DFT results

Compound, Space group, System, Method, Result
3C-SiC, F-43m, Ag on Si's site, HSE06, "r_min(Ag–C), charge state q = +1 2.13 angstrom; displacement of Ag from the lattice site in charge state +1 0.01 angstrom; r_min(Ag–C), charge state q = 0 2.14 angstrom; displacement of Ag from the lattice site in charge state 0 0.01 angstrom; r_min(Ag–C), charge state q = -1 2.12 angstrom; displacement of Ag from the lattice site in charge state -1 0.04 angstrom"
C, Fd-3m, interstitial Ag, HSE06, "r_min(Ag–C), charge state q = +1 1.76 angstrom; r_min(Ag–C), charge state q = 0 1.81 angstrom; r_min(Ag–C), charge state q = -1 1.80 angstrom"